{"formula": "LaZnSbO", "sg": "P4/nmm, #129", "xc": "r2SCAN", "theoretical density [g/cm3]": 6.59, "E_compound − E_competing phases [meV/atom]": -71}
{"formula": "Mg2ZnSeS2", "sg": "Cmc21", "xc": "Boltzmann equation in r2SCAN", "wave-like tunneling fraction of the lattice thermal conductivity at 300 K from the Boltzmann transport equation with r2SCAN [%]": 1.31, "max-to-min anisotropy ratio of the phonon thermal conductivity at 300 K from r²SCAN BTE calculations": 1.24, "smallest principal value of the lattice thermal conductivity tensor at 300 K from the Boltzmann transport equation with r²SCAN [W/mK]": 10.46, "r2SCAN Boltzmann-equation mean phonon linewidth relative to frequency at 300 K [%]": 0.98, "directionally averaged lattice contribution to the thermal conductivity at 300 K (DFT, r2SCAN) [W/mK]": 11.5}
{"formula": "Ni2GeO4 (nickel orthogermanate)", "sg": "Fd-3m, #227", "xc": "r2SCAN+DMFT at 600 K with no U on the anions, paramagnetic, at long wavelengths", "DMFT refractive index n in the long-wavelength limit": 1.999}
{"formula": "Ba2SrTeO6", "sg": "R-3, #148", "xc": "r2SCANh", "net magnetization [μ_B/atom]": 0.00}